Simulation summary

transition-state theory on HSE06-D3(BJ)//r²SCAN+rVV10 predicts that the reaction H* + H* → H2(g) (recombinative desorption) at neighbouring atoms of two dimers in one row (Si-H and C-H) on clean Si(001)-(2×1) apart from the reaction site (A = 2.36 nm² per surface cell) (remark: r2SCAN+rVV10 missed its lab check on barriers; a state with two lone dangling bonds may have a lower, spin-polarized form) has a log10(k/s⁻¹) at 400 °C of -6.7, a log10(k/s⁻¹) at 600 °C of -2.1, a log10(k/s⁻¹) at 800 °C of 0.9 and a log10(k/s⁻¹) at 1000 °C of 2.9.
transition-state theory on HSE06-D3(BJ)//r²SCAN+rVV10 with a ωB97M-V cluster correction gives the etch step (*Ge)GeCl3 → *GeCl + GeCl2(g) (GeCl2 leaving; once the site has reacted with 2 Cl2) on Ge(100)-(2×1), with one Cl on each dimer atom (1.28 nm² cell) (remark: r2SCAN+rVV10 missed its lab check on barriers; includes the strain of a crowded layer) a log10(k/s⁻¹) for barrier crossing at 25 °C of 3.6, a log10(k/s⁻¹) for barrier crossing at 250 °C of 7.5 and a log10(k/s⁻¹) for barrier crossing at 600 °C of 9.6.